Computed values

## CoO<sub>2</sub> [R-3m], sheet, 2 layers
DFT (r2SCAN) results
work function Φ: 8.0 eV

## TiHf<sub>2</sub>NbTe<sub>8</sub> [P1], Br at the Te position (Br<sub>Te</sub>) (site 8 of 8), 1 in 16
r2SCAN+D3(BJ) results
density of states N(E) averaged over approximately E<sub>F</sub> ± 0.4 eV: 0.466 states/eV per atom

## K3ScTa2O9 [P-3m1], Zr substituting for Ta, 1 in 6
optB88-vdW results
density of states N(E) averaged over approximately E<sub>F</sub> ± 0.4 eV: 0.604 states/eV per atom

## InGa<sub>3</sub>Al<sub>2</sub>P<sub>6</sub> [C2], (100) surface plane, 11.7 Å film
N12-SX results
calculated bandgap energy: 1.9 eV

## In2Ga2P3As [Amm2], neutral P vacancy (site 2 of 2), 32-atom cell
DFT (PBEsol) results
remark: doubtful: the moment doesn't fit the electron count, so bands are partly filled on this k-mesh
total spin magnetic moment of the cell: 0.889 Bohr magnetons
largest local magnetic moment (spin contribution): 0.084 Bohr magnetons

## Sc<sub>2</sub>Fe<sub>2</sub>CSn<sub>2</sub> [C2/m], (010) surface plane, 8.4 Å film
DFT (r2SCAN) results
surface energy per unit area: 1.5 J m⁻²

## SrRh<sub>2</sub>As<sub>2</sub> [I4/mmm], (101) surface plane, 15.2 Å film
hybrid DFT (HSE06) results
remark: doubtful: it includes the strain energy of another functional's geometry
surface energy per unit area: 0.8 J m⁻²

## Co<sub>2</sub>AgCu [I4/mmm], (100) surface plane, 8.9 Å film
vdW-DF results
remark: doubtful: it includes the strain energy of another functional's geometry
surface energy per unit area: 1.4 J m⁻²